{"compound": "MoS₂-WS₂-MoS₂ sandwich structure with AbA-CaC-AbA stacking order", "system": "sites lettered from the bottom, anions in capitals, strained to a common lattice", "method": "rev-vdW-DF2 with spin-orbit coupling", "remark": "not checked against measurements", "valence-band maximum (VBM) at Γ vs. vacuum above the slab [eV]": -5.539, "projected weight of the highest-energy valence band state on layer 1 from the bottom [%]": 19, "projected weight of the highest-energy valence band state on layer 2 from the bottom [%]": 62, "projected weight of the highest-energy valence band state on layer 3 from the bottom [%]": 19, "CBM energy at 0.53 of the distance from Γ to K, referenced to the top-surface vacuum level [eV]": -4.499, "fraction of the CBM probability density in layer 1 from the bottom [%]": 29}
{"compound": "4-layer stack of H-MoTe2 in AbA CaC AcA CbC stacking", "system": "sites lettered from the bottom, anions in capitals", "method": "rev-vdW-DF2", "remark": "not checked against measurements", "E_VBM − E_vac (top side) [eV]": -5.039, "conduction band edge with respect to the vacuum level above the slab [eV]": -4.212}
{"compound": "monolayer WS2 on a polar monolayer of α-In2Se3-type Ga2S3", "system": "2×2 on √3×√3 cells, rotated by 30°, the polar layer strained to fit, the polar layer's dipole towards WS2, which lies on its fourfold side", "method": "rev-vdW-DF2", "remark": "not checked against measurements", "E_VBM − E_vac (top side) [eV]": -5.723, "conduction band edge with respect to the vacuum level above the slab [eV]": -4.107}
{"compound": "AbA-BcB-CbC-AcA-stacked 4-layer MoSe₂", "system": "sites lettered from the bottom, anions in capitals", "method": "optB86b-vdW", "remark": "not checked against measurements", "E_VBM − E_vac (top side) [eV]": -5.165, "conduction band edge with respect to the vacuum level above the slab [eV]": -4.202}
{"compound": "5-layer stack of BN in Ab Bc Ab Ba Cb stacking", "system": "sites lettered from the bottom, anions in capitals", "method": "rev-vdW-DF2", "remark": "not checked against measurements", "E_VBM − E_vac (top side) [eV]": -6.038, "conduction band edge with respect to the vacuum level above the slab [eV]": -1.926}
{"compound": "monolayer ZrS2 on a polar monolayer of α-In2Se3-type Ga2Se3", "system": "1×1 on 1×1 cells, the polar layer strained to fit, the polar layer's dipole towards ZrS2, which lies on its fourfold side", "method": "rev-vdW-DF2", "remark": "not checked against measurements; rough, as the gap is nearly or fully closed", "E_VBM − E_vac (top side) [eV]": -5.476, "conduction band edge with respect to the vacuum level above the slab [eV]": -5.534}
{"compound": "bilayer of α-In2Se3 (fourfold side up) on α-In2Se3 (fourfold side down) in AbBcA BcAaB stacking", "system": "sites lettered from the bottom, anions in capitals", "method": "rev-vdW-DF2 with spin-orbit coupling", "remark": "not checked against measurements", "E_VBM relative to the top-surface vacuum level, at k = Γ + 0.38(K − Γ) [eV]": -5.208, "projected weight of the highest-energy valence band state on layer 1 from the bottom [%]": 50, "projected weight of the highest-energy valence band state on layer 2 from the bottom [%]": 50, "energy of the conduction band bottom at the zone centre with the top-side vacuum level set to zero [eV]": -4.766, "fraction of the CBM probability density in layer 1 from the bottom [%]": 50, "fraction of the CBM probability density in layer 2 from the bottom [%]": 50}
{"compound": "stack of α-In2Se3-type In2S3 (fourfold side down), α-In2Se3-type In2S3 (fourfold side up) and α-In2Se3-type In2S3 (fourfold side up) (bottom to top) in AbBcA BaCcB CbAaC stacking", "system": "sites lettered from the bottom, anions in capitals", "method": "r2SCAN+rVV10", "remark": "not checked against measurements; rough, as the gap is nearly or fully closed", "E_VBM relative to the top-surface vacuum level, at k = Γ + 0.39(K − Γ) [eV]": -4.208, "projected weight of the highest-energy valence band state on layer 1 from the bottom [%]": 48, "projected weight of the highest-energy valence band state on layer 2 from the bottom [%]": 52, "projected weight of the highest-energy valence band state on layer 3 from the bottom [%]": 0.00, "energy of the conduction band bottom at the zone centre with the top-side vacuum level set to zero [eV]": -4.134, "fraction of the CBM probability density in layer 1 from the bottom [%]": 1}